Simulation summary

## HfZrTi2O8 (Cm), (001) in-plane biaxial strain of -1.6%
GLLB-SC results
remark: doubtful
hole mass (harmonic mean over directions): 1.428 m_e

## SiC (P3m1), [11-20], [0001] shear strain component = +1.5%
MVS results
hole mass (harmonic mean over directions): 0.601 m_e
median energy of the optical transitions: 8.398 eV
experiment: unstrained SiC (4H, P63mc): hole mass 1 m_e (300 K)

## Rb2SrSn2S4 (C2/m), (001) biaxial strain, ε∥ = +2%, ε⊥ = 0
WC results
hole mass (harmonic mean over directions): 0.651 m_e

## pyrite-type SiN2, (001) in-plane biaxial strain of -1.2%
r2SCAN results
remark: doubtful
hole mass (harmonic mean over directions): 0.711 m_e

## MgScAlTe4 (I-4)
PBEsol results
hole mass (harmonic mean over directions): 0.990 m_e
shear modulus (Hill average): 9.70 GPa
Young's modulus (Hill average): 25.69 GPa
elastic constant C11: 35.46 GPa
elastic constant C12: 23.66 GPa

## CoAsO4 (Pnc2)
PBEsol results
remark: doubtful: the gap is so narrow that the bands may be inverted
hole mass (harmonic mean over directions): 2.813 m_e

## trigonal Se, uniaxial [11-20] strain of +3%
MS2 results
remark: doubtful
hole mass (harmonic mean over directions): 0.434 m_e
experiment: unstrained Se (trigonal, P3121): hole mass 1.4 m_e (density-of-states)

## C21H12OSe2 (P2/c)
HSE06+D3(BJ) results
hole mass (harmonic mean over directions): 1.663 m_e

## Mg2TeCl2 (P-3m1)
r2SCAN+rVV10 results
hole mass (harmonic mean over directions): 0.380 m_e

## KAlSe2 (I-42d)
r2SCAN results
hole mass (harmonic mean over directions): 0.790 m_e

## GaAlAs2 (P-4m2), [100], [001] shear strain component = +1.8%
PBEsol results
hole mass (harmonic mean over directions): 0.160 m_e
energy relative to the unstrained cell: 1.219 meV/atom
shear stress: 0.952 GPa

## LaYO3 (R-3), (11-20) biaxial strain, ε∥ = +1.5%, ε⊥ = 0
r2SCAN results
remark: doubtful
hole mass (harmonic mean over directions): 1.574 m_e

## CH6F6N3Sb (R-3m)
r2SCAN+D4 results
remark: doubtful
hole mass (harmonic mean over directions): 6.162 m_e

## MgSbTe2I (C2/m)
PBEsol results
hole mass (harmonic mean over directions): 0.454 m_e

## XeF2 (I4/mmm)
rVV10 results
hole mass (harmonic mean over directions): 1.400 m_e

## SiCl2F3I (Cmce), at 1 GPa
r2SCAN+D4+SOC results
hole mass (harmonic mean over directions): 1.253 m_e